Computed values

* La5Si2Bi in No. 140: r2SCAN magnetization 0.099 T, electron spin polarisation at εF 36 %
* VMnS3 in No. 11: r2SCAN V quadrupolar coupling magnitude 2.51 MHz, highest V NQR frequency 0.519 MHz
* LiPuO6P in No. 2: r2SCAN effective density of states at the valence band edge at 300 K 9.1e+20 cm^-3, VB1–VB2 splitting in the spin channel of the VBM 0.05 eV, absolute energy difference between the majority- and minority-spin VBMs 0.30 eV
* InRuCa2N in No. 123: r2SCAN single-crystal elastic constant C11 141 GPa, single-crystal elastic constant C12 7.6 GPa, single-crystal elastic constant C13 53.0 GPa, single-crystal elastic constant C33 342 GPa, single-crystal elastic constant C44 58.2 GPa, single-crystal elastic constant C66 14.1 GPa
* YPd2Sn2 in P4/nmm: r2SCAN unscreened plasma energy of the conduction electrons 5.27 eV, minimum Drude plasma frequency over polarization directions 5.08 eV, energy of the lowest plasmon mode 13.06 eV, Q_LSP (−ε′/ε″) at 633 nm 0.57, αs (opaque sample) 40 %, light transmittance τv of a 10 nm layer 38 %
* AgTl2LiS4 in No. 82: r²SCAN+rVV10 shifted to the HSE06 gap n(E ⊥ c) at 589 nm 2.99, refractive index along the c axis at 589 nm 2.96
* SnCoO3 in No. 148: r²SCAN+U calculated direct band gap 2.07 eV, calculated band gap with SOC 2.01 eV
* C3H6BiN9O in No. 14: r²SCAN+rVV10 shifted to the HSE06 gap index of refraction along b at a wavelength of 589 nm 1.78, principal refractive index at 589 nm (axis inclined 26° to c) 2.04, refractive index n at 27° from [100] (λ = 589 nm) 2.43